[vdW-DF-cx] Au3Ni8Sc [R3m] (remark: doubtful: the average over energy may be far from the value at the Fermi level itself, and can even change the other way): N(E) within ~0.4 eV of EF = 1.138 states/eV per atom